First-principles data

* 4H-SiC (P63mc), As on Si's site next to vanadium (V, which isn't a vacancy) on Si's site, on the hexagonal site of Si and the quasi-cubic site of Si, net spin 1 μB at charge +1 and 2 μB at charge 0: HISS (remark: this method missed its lab check) (+/0) thermodynamic transition level above the valence band edge 1.54 eV, donor ionization energy (+/0) 2.14 eV
* the gas-phase protolysis Pt(NH2)F5 + NH3 → Pt(NH2)2F4 + HF: r²SCAN-D4//ωB97X-D3(BJ) (remark: the same calculation in ωB97M-V missed its lab check on transition metals' reaction enthalpies; spin-contaminated; a species has a lower, rearranged form; strong spin-orbit coupling is left out) ΔH of reaction at 298 K -89.0 kJ mol⁻¹